Calculated properties

We ran PBEsol on cubic perovskite CrSrO3 and found that its volume is 10.8 Å³/atom.
When Sn3Ni8Mn3Mg2 (No. 221) is calculated with r2SCAN, the magnetic moment is 0.84 μB/atom.
When Ta3Te2Se4 (No. 12) is calculated with vdW-DF-cx, the density is 9.08 g/cm³ and the states at Fermi level is 0.28 per eV per atom.
We ran anisotropic Eliashberg theory in PBEsol on Mo6AgS8 Chevrel phase and found that its superconducting temperature by anisotropic Eliashberg theory is 6.5 K. When it is measured, the superconducting temperature is 8.5 K (Chevrel).